AuIn (P6₃/mmc) by LDA (VWN) => computed band gap 0.00 eV [measured: AuIn (phase not stated): band gap = 0 eV (a metal, no gap)]
AlSeCl (P-1) by revTPSS => computed band gap 3.63 eV
TiGeO4 (Pmc21) by GW (G₀W₀@r2SCAN) => computed band gap 5.18 eV
YZrCu2Al2 (P-6m2), on the lattice of YZrCu2Ga2 by HSE06 => computed band gap 0.00 eV
VGe₃S₈ (Immm) by r2SCAN (remark: not the ground state; doubtful) => computed band gap 0.00 eV
Sc2RuNi (P4/mmm) by HSE06 => computed band gap 0.00 eV
Rh2O3(II)-type gallium sesquioxide by DD-r2SCANH => computed band gap 5.40 eV [measured: Ga2O3 (C2/m): band gap = 4.8 eV (approximate)]
FeRhCoSi (F-43m), +2% uniaxial strain along [001] by HSE06 => computed band gap 0.00 eV
TiPd₂Sn (P4/mmm) by HSE06 => computed band gap 0.00 eV
La2InGa (Fm-3m) by N12-SX => computed band gap 0.00 eV
BaRhInSn (R3m) by HSE06 => computed band gap 0.00 eV
Si₂GeC (P-4m2) by TM => computed band gap 0.00 eV